Zr₂TiS₄Se₂ (No. 156), +1% uniaxial strain parallel to [112̄0] | rev-vdW-DF2 | energy relative to the unstrained structure: 0.685 meV/atom | uniaxial tensile stress (negative in compression): 1.103 GPa